[HISS] monoclinic HfO2 (P21/c), Pd on Hf's site, net spin 1 μB at charge -1 and 0 μB at charge -2, in a metastable form at charge -2 (remark: a lower electronic state was found; such values missed their lab check): vertical transition energy for radiative electron capture, initial charge state -1 = 1.56 eV, vertical photoionisation energy for electron release from charge state -2 = 3.92 eV